DFT results

crystal & symmetry & functional & remark & result \\
\hline
Cs2InBiI6 & R3 & r2SCAN0 & doubtful & calculated band gap 1.9 eV \\
Sc4IrCu2In & R-3m & r²SCAN & - & unit cell dimension a 4.686 Å; cell length c 23.04 Å; theoretical density 6.981 g/cc; avg. NN distance rNN 2.766 Å; minimum interatomic distance 2.667 Å \\